Calculated properties

- Y3Co6Sn5 (Immm): r2SCAN meta-GGA heat of formation -0.33 eV/atom
- AlCu$_{2}$Ti$_{3}$ (P4/mmm, tetragonal): r2SCAN meta-GGA heat of formation -0.20 eV/atom
- Hf$_{2}$La$_{3}$N$_{6}$ (I4/mmm, tetragonal): r2SCAN meta-GGA heat of formation -1.60 eV/atom
- MgO$_{6}$PbPu (P$\bar{3}$1c, trigonal): r2SCAN meta-GGA heat of formation -2.08 eV/atom
- CuGaSrZn$_{2}$ (Imm2, orthorhombic): r2SCAN meta-GGA heat of formation -0.26 eV/atom
- CaSc2Mg3 (P4/mmm): r2SCAN meta-GGA heat of formation -0.04 eV/atom
- C$_{3}$H$_{8}$N$_{10}$O (P$\bar{1}$, triclinic): r2SCAN+rVV10 heat of formation -0.05 eV/atom
- (H3O)K(HSO4)2 (P21/c): r2SCAN meta-GGA heat of formation -1.38 eV/atom
- tellurium (Pm$\bar{3}$m, cubic): r2SCAN+rVV10 heat of formation 0.06 eV/atom [observed: Te (amorphous): formation enthalpy 2.7 kcal/mol (298 K, amorphous precipitate)]
- (C$_{3}$H$_{6}$O)(Br$_{2}$) (C2/c, monoclinic): r2SCAN+rVV10 heat of formation -0.29 eV/atom
- RbAgCu2Br4 (I222): r2SCAN+rVV10 heat of formation -0.74 eV/atom
- cobalt metaphosphate (C2/c, monoclinic): r2SCAN+U heat of formation -2.23 eV/atom
- K$_{3}$SrCm$_{2}$O$_{6}$ (C2/m, monoclinic): r2SCAN meta-GGA heat of formation -2.58 eV/atom
- Mn11Ge8 (Pnma): r2SCAN meta-GGA heat of formation -0.15 eV/atom
- Hf2VZn (P4/mmm): r2SCAN meta-GGA heat of formation -0.16 eV/atom
- Fr5I4Cl (Immm, orthorhombic): r2SCAN+rVV10 heat of formation -1.78 eV/atom
- CuIrRh$_{14}$ (Amm2, orthorhombic): r2SCAN meta-GGA heat of formation 0.04 eV/atom
- BaGe$_{2}$RhSn (I4mm, tetragonal): r2SCAN meta-GGA heat of formation -0.59 eV/atom
- Co$_{3}$O$_{8}$Te (P6$_{3}$mc, hexagonal): r2SCAN+U heat of formation -1.05 eV/atom
- Cs2PaS3 (Cmcm): r2SCAN+rVV10 heat of formation -1.69 eV/atom
- Ni3VTe2S2 (Cmm2): r2SCAN meta-GGA heat of formation -0.48 eV/atom
- RaZrO3 (Pm-3m): r2SCAN meta-GGA heat of formation -3.52 eV/atom
- AcCa$_{2}$CuS$_{4}$ (Cmcm, orthorhombic): r2SCAN meta-GGA heat of formation -2.07 eV/atom
- Co$_{5}$Fe$_{7}$Y (Imm2, orthorhombic): r2SCAN meta-GGA heat of formation -0.10 eV/atom